First-principles data

[r2SCAN+rVV10] monolayer of In2Se2Te adopting the α-In2Se3 structure, layer sequence Te–In–Se–In–Se from top to bottom, reaction coordinate s = path length over all atoms, coherent switching at fixed lattice starting with the fourfold metal below and sixfold above, polar form: fourfold metal below (remark: not checked against measurements; rough, as the gap is nearly or fully closed): middle anion height relative to the mean metal height, up positive, at s = 5.07 Å = -0.43 angstrom
[HSE06] 4H-SiC (space group P63mc), Mg on Si's site next to Si on C's site, 4H polytype, charge -1, spin 1/2, on the quasi-cubic site of C and the quasi-cubic site of Si, about C3v symmetry, nucleus: Si with 3 Si at 2.17 Å and 1 Mg at 2.40 Å, part of the defect and with the most spin: atomic spin population (Voronoi partitioning) = 0.448 electrons, s-orbital spin population in the atom's PAW sphere = 0.036 electrons, integrated p spin density inside the atomic PAW sphere = 0.196 electrons, N_d↑ − N_d↓ in the atom's PAW sphere = -0.001 electrons
[rev-vdW-DF2] OH-terminated α-cristobalite SiO2(101) with 4.9 single Si-OH groups per nm², band of the Hf-O stretch of OH bonded to Hf (the highest in wavenumber of 3 such; one mode per cell) at the reacting site after the step O-HfCl(OH)2* + H2O → O-Hf(OH)3* + HCl (earlier: HfCl4 binds at O-H and loses Cl as HCl, then H2O replaces the grafted group's Cl with OH, releasing HCl (twice)), lateral cell size 1.6 nm² (remark: such values missed their lab check in r2SCAN+rVV10; the product may have lower forms; less sure, as it couples to atoms that were held): harmonic frequency ω = 681 cm^-1
[r2SCAN on HSE06 geometries] HfZrO4 (space group #7), (Ti_Hf–Al_Zr) defect complex, polar orthorhombic polymorph, (001) planes occupied alternately by hafnium and zirconium, defect with net charge 0, electron spin 1/2 and symmetry close to C1 (remark: a lower, rearranged state exists): net spin magnetization summed over all Al sites = -0.01 electrons, net spin magnetization summed over all Hf sites = -0.01 electrons, net spin magnetization summed over all O sites = 1.03 electrons, net spin magnetization summed over all Ti sites = 0.00 electrons, net spin magnetization summed over all Zr sites = -0.01 electrons